{"formula": "clean W(110)", "case": "tricarbonyl(cycloheptatriene)molybdenum adsorbed on a full inhibitor layer of butylphosphonic acid (bound by BuPO3H2 → PC4H10O3* + ½ H2; 5.4 per nm²), less one molecule per cell,, cell footprint 1.48 nm²", "xc": "rev-vdW-DF2//r2SCAN+rVV10", "remark": "not checked against measurements; the reference layer relaxed to a lower form", "molecular adsorption energy (negative if bound) [eV]": -0.69}
{"formula": "alpha-cristobalite SiO2(101) with 4.9 surface OCH3 sites/nm²", "case": "HfCl4 adsorbed, cell footprint 1.63 nm²", "xc": "ωB97M-V//r2SCAN+rVV10", "remark": "not checked against measurements", "molecular adsorption energy (negative if bound) [eV]": -1.22}
{"formula": "amorphous HfO2 with 6.7 OH per nm²", "case": "HfCl4 adsorbed on a full inhibitor layer of methanethiol (bound by MeSH + OH* → CH3S* + H2O; 3.3 per nm²), 1.19 nm² cell", "xc": "ωB97M-V//r2SCAN+rVV10", "remark": "not checked against measurements; includes a rearrangement of the surface; one patch of a glass that a learned potential made", "molecular adsorption energy (negative if bound) [eV]": -1.76}
{"formula": "clean Cu(111)", "case": "HfCl4 adsorbed on a full inhibitor layer of isopropanol (bound by iPrOH → C3H7O* + ½ H2; 3.4 per nm²), less one molecule per cell,, cell footprint 1.48 nm²", "xc": "optB88-vdW//r2SCAN+rVV10", "remark": "not checked against measurements", "molecular adsorption energy (negative if bound) [eV]": -0.80}